Simulation summary

* Ba2InSe4 [P21/m]: DFT (r2SCAN) average Se nearest-neighbor distance 2.586 Å
* CsTl2NbTe2Se2 [Fmm2]: hybrid DFT (HSE06) average Se nearest-neighbor distance 2.368 Å
* Sn2Ge2SeSTe2 [Pm]: r2SCAN+rVV10 average Se nearest-neighbor distance 2.532 Å
* In4SeS7 [Cm]: rVV10 average Se nearest-neighbor distance 2.250 Å, average S nearest-neighbor distance 2.387 Å
* Rb2BaCd2Se2S2 [Cm]: hybrid DFT (HSE06) average Se nearest-neighbor distance 2.658 Å, average S nearest-neighbor distance 2.561 Å
* BaSe2 [C2/c]: DFT (PBEsol) average Se nearest-neighbor distance 2.445 Å
* Sn2SeSC2N2F2 [Pmn21]: r2SCAN+rVV10 average Se nearest-neighbor distance 1.776 Å
* Y3GaSe4S2 [P1]: hybrid DFT (HSE06) average Se nearest-neighbor distance 2.495 Å
* Ba2Ge6Te7Se [Cm]: DFT (PBEsol) average Se nearest-neighbor distance 2.571 Å, average Te nearest-neighbor distance 2.746 Å
* BiSe2 [C2/m]: HSE06+D3 average Se nearest-neighbor distance 2.526 Å